TlPd7 (No. 139)
functional: HSE06 hybrid DFT
compression modulus: 158 GPa

SnCuPtZr (No. 216)
functional: MACE-MPA-0 (machine-learned potential)
compression modulus: 146 GPa

MgCa3N (No. 221)
functional: DFT (PBEsol)
compression modulus: 45 GPa

WPd2 (Immm)
functional: r2SCAN meta-GGA
compression modulus: 262 GPa

Pb2CGe (No. 160)
functional: DFT (PBEsol)
compression modulus: 56 GPa

Zn3La3SiGe2 (No. 155)
functional: HSE06 hybrid DFT
compression modulus: 76 GPa

V3HfC4 (No. 25)
functional: DFT (PBEsol)
compression modulus: 205 GPa

Y2SiGeO7 (No. 11)
functional: DFT (PBEsol)
compression modulus: 105 GPa

C3Si4Ge7 (No. 160)
functional: PET-MAD-S 1.6 (machine-learned potential)
compression modulus: 100 GPa

MgPbP2 (I-42d)
functional: PET-OMAD-S (machine-learned potential)
compression modulus: 51 GPa

ZnLiKTe2 (No. 119)
functional: DFT (PBEsol)
compression modulus: 24 GPa

InMoO4 (No. 65)
functional: PET-OMat-S (machine-learned potential)
compression modulus: 176 GPa

LaMgNO (No. 26)
functional: SevenNet-0 (machine-learned potential)
compression modulus: 81 GPa

Al4Sb3Se (Pmm2)
functional: DFT (PBEsol)
compression modulus: 69 GPa

CuBi2VO6 (C2/m)
functional: PET-OMat-S (machine-learned potential)
compression modulus: 100 GPa

BiZnK4Sb (No. 160)
functional: PET-OMAD-S (machine-learned potential)
compression modulus: 12 GPa